Calculated properties

A Zn atom (bonded to 4 O; 3.02 Å from the defect) at an O vacancy holding two H (charge 0; as two H on metals; the missing O was bonded to 2 In and 1 Ga; nearest metals Ga at 1.7 Å, In at 2.0 Å, In at 2.4 Å, Ga at 3.3 Å and Zn at 3.8 Å) in InGaZnO4 (amorphous, low density, 4.75 g/cm³) was studied in r2SCAN meta-GGA (remark: such values missed their lab check; a learned potential made the glass), where its quadrupole coupling C_Q of ⁶⁷Zn equals 30.9 MHz and its field-gradient asymmetry η equals 0.30.